[DD-PBE0] diffusion of the pair of substitutional As and a vacancy on Si sites in bulk diamond-cubic Si, charge 0 (remark: not checked against measurements): migration activation energy = 1.11 eV
[PBEsol on rescaled r2SCAN geometries] Mo (space group Im-3m), free-standing 1.18 nm thick (111) film, 13 atomic layers (remark: not checked against measurements): energy per atom relative to the bulk crystal at 0 K = 0.547 eV per atom, effective surface energy γ_eff at 0 K (excess energy per nominal area) = 3.36 J/m2
[r2SCAN+rVV10] otherwise clean pseudomorphic Si0.5Ge0.5(001)-2×1 on Si (−2.0% in-plane strain), reaction SiHCl2* → SiCl2* + H* (decomposition of an adsorbed fragment; the group's H moves to a surface Si atom that is three or more bonds from its site, and its Si atom bonds to a surface Ge atom that is two bonds from its site) at the two atoms of one dimer (Si-SiHCl2 and Si-H), 2.36 nm² cell (remark: one random arrangement of the alloy; the reference surface relaxed to a lower form): ZPE contribution to the activation energy = -0.10 eV, zero-point vibrational contribution to the energy of reaction = 0.00 eV
[rev-vdW-DF2//r2SCAN+rVV10] Re(0001) whose terrace holds 3.8 F atoms per nm², etch step *ReF2 + *F → ReF3(g) (the Re is an adatom, and takes F from the terrace), 1.05 nm² cell (remark: not checked against measurements; the open-shell product is less sure): effective activation energy E_a,eff (largest uphill climb from any state to a later one, desorption included) = 4.84 eV
[r2SCAN+rVV10] W on free-standing pristine 1L 1H-MoS2 under +6% biaxial strain (tensile) (remark: this method missed its lab check): E_b at the lowest-energy site, relative to the free atom (positive = bound) = 5.73 eV, transition-state energy for penetration relative to the free atom = -3.24 eV, ΔE at the most stable site vs. bulk W = 2.63 eV, transition-state energy for passing through the sheet, relative to bulk W = 5.12 eV
[DFT-r2SCAN] α-quartz SiO2 (space group P3_221), Na interstitial defect complexed with B replacing Si, charge 0, C1 symmetry, local vibrational mode: the highest of 3, mostly of atoms other than the defect's B, in a phonon gap: mode kinetic energy fraction on O at 1.50 Å from the defect's B = 0.25, mode kinetic energy fraction on O at 1.51 Å from the defect's B = 0.21, fraction of the mode's kinetic energy on a nearby O atom = 0.15, mode kinetic energy fraction on the larger contributor of 2 nearby Si atoms = 0.14, mode kinetic energy fraction on the smaller contributor of 2 nearby Si atoms = 0.12
[r2SCAN+rVV10] O-deficient orthorhombic Pca2_1 Hf0.25Zr0.75O2 with uncompensated vacancies on 3.12% of the O sites, stress-free, one quasi-random Zr24Hf8O62 cell, uniform polarization reversal with the polar and spacer layers swapping roles (remark: not checked against measurements; an electronic state is unsure): ½ΔP on switching, c-axis component = 54.9 μC/cm²
[RPBE on rescaled r2SCAN geometries] AlRu (space group Pm-3m) (remark: not checked against measurements): bulk ballistic G/A along [10-1] (T = 300 K) = 1.33 ×10¹⁵ S/m²
[DFT-r2SCAN] wurtzite AlN:La with 25% cation substitution and La columns running along the c axis, stress-free, Al36La12N48 cell, single domain (remark: not checked against measurements): piezoelectric tensor component e33 = 0.75 C/m2, piezoelectric tensor component e31 = -0.37 C/m2, piezoelectric tensor component e15 = -0.49 C/m2, effective e31 of a clamped film = -0.56 C/m2
[ωB97M-V//r2SCAN+rVV10] aniline adsorbed on bare β-Si3N4(0001), coverage 0.67 per nm², intact (remark: not checked against measurements; the surface is metastable, as it has a lower form): E_ads (negative for stable adsorption) = -4.51 eV
[LAK on r2SCAN geometries] amorphous multicomponent oxide with In, Ga and Zn cations in a mole ratio of 1:1:2, O atom (bonded to 1 In and 3 Zn; 2.71 Å from the defect) at interstitial H (charge -1; as H on metal; nearest metals Zn at 1.7 Å, In at 2.1 Å, Zn at 2.3 Å, Ga at 2.6 Å and In at 3.2 Å) (remark: such values missed their lab check; a learned potential made the glass; usually not the lowest form at this charge): electric quadrupole coupling constant C_Q of the O-17 nucleus = -2.69 MHz
[B3LYP-D4/C-PCM] fifth transition state in the aqueous cleavage of the Si-N bond of Si(NH2)F2-NH2 (a cluster model of silicon nitride) by acid hydrolysis with H3O⁺, 3 further explicit waters, etchant at 1 mol/L, associative path; at this point: Si-N breaks and H transfer: Si(central)–N(leaving) bond length = 2.919 Å, imaginary frequency (absolute value) = 143 cm⁻¹
[DFT-HSE06] complex of added H and an N dangling bond (two Si nearest neighbors) in the vicinity of the Si3N4/Si(001) interface, 1.4 Å into the amorphous Si3N4 from interface 2 (remark: one site in one model; a lower structure may be missing; not checked against measurements): E_b(H) at constant q = 0 (vs. free H atom, E_b > 0 means bound) = 4.83 eV, binding energy relative to an isolated H atom with the Fermi level at the Si valence band maximum (positive = bound) = 4.51 eV, binding energy relative to an isolated H atom with the Fermi level at Si midgap (positive = bound) = 3.95 eV, energy required to remove H as a free atom with E_F at the bottom of the Si conduction band = 3.39 eV
[r2SCAN+rVV10] m-Hf0.5Zr0.5O2 (100) slab in vacuum (P21/c, 6 cation layers), Hf and Zr in alternate planes, with 1 × (O replaced by NH) on each face per 27 Å² cell (remark: not checked against measurements): mean bond length of N bound to 4 cations (inside the film) = 2.11 Å, mean Bader charge of N bound to 4 cations (inside the film) = -1.63 e
[r2SCAN+rVV10//rev-vdW-DF2] Al4Zr5 (space group P6_3/mcm) (remark: not checked against measurements): harmonic ΔG of formation at 200 °C = -0.449 eV per atom, harmonic ΔG of formation at 300 °C = -0.445 eV per atom, harmonic ΔG of formation at 400 °C = -0.442 eV per atom
[DFT-r2SCAN] amorphous multicomponent oxide with In, Ga and Zn cations in a mole ratio of 1:1:4, O atom (bonded to 1 In, 1 Ga and 1 Zn; 3.84 Å from the defect) at interstitial H (charge +1; as a hydroxyl; nearest metals Ga at 2.4 Å, Zn at 2.6 Å, In at 2.6 Å, Ga at 3.1 Å and Ga at 3.5 Å) (remark: not checked against measurements; a learned potential made the glass; without the cell's charged background, about 0.2 eV higher per unit of positive charge; with the core hole its sign may differ): initial-state O 1s core-level shift (CLS) from the mean O binding energy in the defect-free film = 0.38 eV, initial-state contribution to the O 1s binding energy shift, referenced to the same atom with no defect present = 0.27 eV